DFT results

DFT-r2SCAN gives BaIr2Si2 (space group Fddd) a barium 5p occupation number per atom of 6.0, a centre of gravity of the occupied Ba 5p states with respect to the Fermi energy of -13.67 eV, an iridium 5d occupation number per atom of 8.2, a centre of gravity of the occupied Ir 5d states with respect to the Fermi energy of -3.80 eV, a silicon 3p occupation number per atom of 2.9 and a centre of gravity of the occupied Si 3p states with respect to the Fermi energy of -4.24 eV.

DFT-r2SCAN predicts that EuAu2(SO4)4 (space group C2/m) has a europium 5d occupation number per atom of 0.9, a centre of gravity of the occupied Eu 5d states with respect to the Fermi energy of -6.56 eV, a europium 4f occupation number per atom of 6.5, a centre of gravity of the occupied Eu 4f states with respect to the Fermi energy of -0.82 eV, a gold 5d occupation number per atom of 9.0 and a centre of gravity of the occupied Au 5d states with respect to the Fermi energy of -4.73 eV.

DFT-r2SCAN predicts that SrZn6Si2 (space group P4/mmm) has a zinc 3d occupation number per atom of 10, a centre of gravity of the occupied Zn 3d states with respect to the Fermi energy of -8.11 eV, a silicon 3p occupation number per atom of 3.8 and a centre of gravity of the occupied Si 3p states with respect to the Fermi energy of -3.54 eV.

DFT-r2SCAN predicts that MgZr2Au (space group P4mm) has a zirconium 4d occupation number per atom of 3.1, a centre of gravity of the occupied Zr 4d states with respect to the Fermi energy of -1.56 eV, a gold 5d occupation number per atom of 9.7 and a centre of gravity of the occupied Au 5d states with respect to the Fermi energy of -5.25 eV.

DFT-r2SCAN predicts that Ti4SnSb2 (space group I-42d) has an antimony 5s occupation number per atom of 1.5, a centre of gravity of the occupied Sb 5s states with respect to the Fermi energy of -10.42 eV, an antimony 5p occupation number per atom of 3.8 and a centre of gravity of the occupied Sb 5p states with respect to the Fermi energy of -3.78 eV.

DFT-r2SCAN gives BaHgPa2O7 (space group I-4m2) a protactinium 5f occupation number per atom of 1.5, an occupied Pa 5f band center relative to the valence band maximum of -1.81 eV, an oxygen 2p occupation number per atom of 4.8 and an occupied O 2p band center relative to the valence band maximum of -1.98 eV.

DFT-r2SCAN gives YScAl (space group P-62m) an yttrium 4d occupation number per atom of 2.1, a centre of gravity of the occupied Y 4d states with respect to the Fermi energy of -1.35 eV, a scandium 3d occupation number per atom of 1.7, a centre of gravity of the occupied Sc 3d states with respect to the Fermi energy of -1.04 eV, an aluminum 3p occupation number per atom of 2.7 and a centre of gravity of the occupied Al 3p states with respect to the Fermi energy of -1.49 eV.

DFT-r2SCAN gives Rb3Hg2F7 (space group I4/mmm) a rubidium 4p occupation number per atom of 6.0, an occupied Rb 4p band center relative to the valence band maximum of -8.99 eV, a mercury 5d occupation number per atom of 9.9, an occupied Hg 5d band center relative to the valence band maximum of -4.36 eV, a fluorine 2p occupation number per atom of 5.8 and an occupied F 2p band center relative to the valence band maximum of -2.68 eV.

DFT-r2SCAN gives Ag4In3Sn (space group Pmm2) a tin 5s occupation number per atom of 1.7, a centre of gravity of the occupied Sn 5s states with respect to the Fermi energy of -6.93 eV, a tin 5p occupation number per atom of 2.7 and a centre of gravity of the occupied Sn 5p states with respect to the Fermi energy of -3.20 eV.

r2SCAN+rVV10 predicts that Rb3Pb2CeS6 (space group C2/m) has a rubidium 4p occupation number per atom of 6.0, a centre of gravity of the occupied Rb 4p states with respect to the Fermi energy of -10.51 eV, a lead 6s occupation number per atom of 1.8, a centre of gravity of the occupied Pb 6s states with respect to the Fermi energy of -6.57 eV, a lead 6p occupation number per atom of 1.6 and a cerium 5d occupation number per atom of 2.1.

r2SCAN+rVV10 predicts that MnMoS4 (space group P-6m2) has a manganese 3d occupation number per atom of 5.4, an occupied Mn 3d band center relative to the valence band maximum of -3.24 eV, a molybdenum 4d occupation number per atom of 5.1, an occupied Mo 4d band center relative to the valence band maximum of -3.63 eV, a sulfur 3p occupation number per atom of 4.4 and an occupied S 3p band center relative to the valence band maximum of -3.79 eV.

r2SCAN+rVV10 gives (NH3OH)C3H2O2N9 (space group P1) a carbon 2p occupation number per atom of 1.8, an occupied C 2p band center relative to the valence band maximum of -6.51 eV, a hydrogen 1s occupation number per atom of 0.4, an occupied H 1s band center relative to the valence band maximum of -8.06 eV, an oxygen 2p occupation number per atom of 4.5 and an occupied O 2p band center relative to the valence band maximum of -4.04 eV.